DFT results

[r2SCAN+rVV10] hydroxylated α-cristobalite SiO2(101) (single silanols, 4.9 OH/nm²), band of the Si-O stretch of OH bonded to Si (mixed with the motion of the slab's own bonds; bend of OH bonded to Si; the higher in wavenumber of 2 such; 3 modes per cell) at the reacting site before the step O-SiMe3* + [AlMe2(OiPr)]2 → O-Al2Me3(OiPr)2* + SiMe4 (earlier: SiMe3(NMe2) binds at O-H and loses NMe2 as HNMe2), 1.6 nm² cell: mean internuclear distance r of the bonds taking part in the stretch = 1.626 Å, longitudinal Cartesian force constant between the bonded atoms = 27.0 eV/Å², proportion of the band due to the named motion = 54 %